compound & case & functional & remark & result \\
\hline
amorphous SiO₂ surface with an OH density of 4.1 nm⁻² & full inhibitor layer of 3-hexyne (bound by hexyne + H* → C6H11*), 1.45 nm² cell, 3.4 molecules per nm² & r2SCAN+rVV10 & one patch of a glass that a learned potential made; the slab has a lower form; this layer may not form & slab E_HOMO (vacuum level = 0) -4.95 eV; conduction band minimum of the slab relative to vacuum -1.13 eV \\
Si(100)-(2×1), with one F on each dimer atom & etch step (*Si)2(*SiF)SiF + F2(g) → (*Si)2SiF2 + *SiF2 (F2 breaking the Si-Si dimer bond; biaxially strained by +2%), 1.23 nm² cell & r2SCAN+rVV10 & its k-points omit Γ, so the gap may be too wide & slab valence band maximum (VBM) including surface states, relative to vacuum, before reaction -6.90 eV; energy of the lowest unoccupied state of the initial slab, referenced to vacuum -5.51 eV; highest occupied energy level of the slab relative to vacuum after the reaction step and removal of any gaseous product -6.87 eV; E_LUMO − E_vac of the slab (after the step, any gaseous product desorbed) -5.44 eV \\